Calculated properties

At the PBEsol level, NaLi2Ca6N3Se3 (space group C2/m) (remark: doubtful: it relaxed to a cell whose proportions differ from the given one's by over 8%) shows an electron effective mass m* of 0.35 m_0.
According to r2SCAN, KLiCrO$_{4}$ (space group I$\bar{4}$) has an electron effective mass m* of 4.49 m_0.
At the PBEsol level, half-Heusler NbCoGe shows an electron effective mass m* of 0.24 m_0.
At the HSE06+D3 level, a free-standing 2D crystal of HfZr$_{2}$S$_{3}$Se$_{3}$ (space group R3) (2L) shows an electron effective mass m* of 0.43 m_0.